First-principles data

| Formula | Case | Theory | Remark | Mean Bader charge of La [e] | Mean Bader charge of Hf [e] | Mean Bader charge of Zr [e] | Mean Bader charge of V [e] | Mean Bader charge of O [e] |
|---|---|---|---|---|---|---|---|---|
| Pca2₁ Hf0.5Zr0.5O2 with La on 9.38% and V on 9.38% of the cation sites | σ = 0, single SQS configuration, Hf13Zr13La3V3O64 | r2SCAN+rVV10 | the polar phase is strongly distorted | 2.15 | 2.72 | 2.68 | 2.34 | -1.31 |